We ran r²SCAN on the (001) face of Al1 B1 Mg1 O5 Zn1 (space group Pbam) and found that its specific surface energy is 1.2 J/m². We ran r2SCAN+rVV10 on the (10-11) face of Ba4 Bi3 K1 Sr3 Te3 (space group R3) (remark: may be polar) and found that its specific surface energy is 0.7 J/m². We ran r2SCAN+rVV10 on the (010) face of Al1 Mo1 O6 Ta1 (space group P2₁/c) and found that its specific surface energy is 1.4 J/m². We ran r²SCAN on the (11-20) surface of Hf3Ta2Si3N (space group P63/mcm) and found that its specific surface energy is 2.4 J/m². When the (111) face of Mg2 Ni1 Pt1 (space group Fm-3m) is calculated with r²SCAN, the specific surface energy is 1.5 J/m². We ran r2SCAN+rVV10 on the (101) face of Ge1 Hg2 Te4 (space group I-4) (remark: may be polar) and found that its specific surface energy is 0.4 J/m². When the (0001) face of gallium monotelluride (GaTe) (space group R3m) is calculated with r2SCAN+rVV10, the specific surface energy is 0.1 J/m². We ran r²SCAN on the (1-10) face of Ba16 Cu1 Hf3 O24 (space group P-1) and found that its specific surface energy is 0.6 J/m². When the (40-1) face of ordered Ga₀.₇₅Al₁.₂₅O₃ (space group Cm) is calculated with r²SCAN, the specific surface energy is 1.2 J/m². We ran r2SCAN+D4 on the (100) face of Bi1 Li2 S4 Sb1 (space group Pmn2₁) and found that its specific surface energy is 0.5 J/m². When the (10-11) surface of AlTa3N4 (space group P63/mmc) is calculated with r²SCAN, the specific surface energy is 2.9 J/m². When the (111) surface of Sc2Co3Al9 (space group C2/c) (no spin) is calculated with r²SCAN, the specific surface energy is 2.0 J/m².